- Ga4S3Te3 (Immm), under 4 GPa: DFT-r2SCAN density of states within about 0.2 eV of the Fermi energy 0.358 states/eV per atom
- K2TaBiO6 (Amm2): DFT-PBEsol (remark: doubtful) density of states within about 0.2 eV of the Fermi energy 0.145 states/eV per atom
- AlPSe3 (R-3), keeping the FePSe3 lattice: DFT (LDA) density of states within about 0.2 eV of the Fermi energy 0.312 states/eV per atom
- LaGeAs (I-4m2): DFT-PBE density of states within about 0.2 eV of the Fermi energy 0.494 states/eV per atom
- Rh2CdSn (Fm-3m), under 5 GPa: r2SCAN+rVV10 density of states within about 0.2 eV of the Fermi energy 0.554 states/eV per atom, Fermi-surface average of vF 4.075 10⁵ m/s
- VTaC2 (R-3m): MS2 density of states within about 0.2 eV of the Fermi energy 0.404 states/eV per atom, Fermi-surface average of vF 5.037 10⁵ m/s
- TiTaCSi (R3m): DFT-r2SCAN density of states within about 0.2 eV of the Fermi energy 0.553 states/eV per atom, Fermi-surface average of vF 4.632 10⁵ m/s
- B20-type manganese monogermanide, keeping the RuGe lattice: DFT-PBEsol (remark: doubtful) density of states within about 0.2 eV of the Fermi energy 0.461 states/eV per atom, spin polarization ratio near the Fermi energy -32.10 %
- Sc3FeC4 (Immm): DFT-PBEsol density of states within about 0.2 eV of the Fermi energy 0.381 states/eV per atom, spin polarization ratio near the Fermi energy -10.06 %, highest spin moment of any atom 0.585 Bohr magnetons
- YNi2Si2 (I4/mmm), under 4 GPa: DFT-PBE density of states within about 0.2 eV of the Fermi energy 0.597 states/eV per atom
- LaIrP (I4_1md), under biaxial strain of -2.25% in the (110) plane, other dimensions fixed: DFT-r2SCAN density of states within about 0.2 eV of the Fermi energy 0.601 states/eV per atom, energy relative to the unstrained structure 22.64 meV/atom, mean biaxial stress (tension positive) -8.207 GPa
- Cd2STe (P4/mmm): DFT (LDA) density of states within about 0.2 eV of the Fermi energy 0.266 states/eV per atom, Fermi-surface average of vF 4.798 10⁵ m/s
- AuAgSn3 (C2), +1.5% [100] uniaxial strain: DFT-PBE density of states within about 0.2 eV of the Fermi energy 0.366 states/eV per atom
- VSnS2Se2 (P3m1): PBE+D3(BJ) density of states within about 0.2 eV of the Fermi energy 0.390 states/eV per atom, spin polarization ratio near the Fermi energy 74.65 %, highest spin moment of any atom 1.200 Bohr magnetons
- WTaS2Se2 (P3m1): DFT (LDA) density of states within about 0.2 eV of the Fermi energy 0.438 states/eV per atom
- V3Se4 (C2/m), +2% biaxial strain in the (001) plane, other dimensions held: DFT-PBEsol density of states within about 0.2 eV of the Fermi energy 0.491 states/eV per atom, spin polarization ratio near the Fermi energy 19.16 %, highest spin moment of any atom 1.710 Bohr magnetons, energy relative to the unstrained structure 7.871 meV/atom, mean biaxial stress (tension positive) 3.862 GPa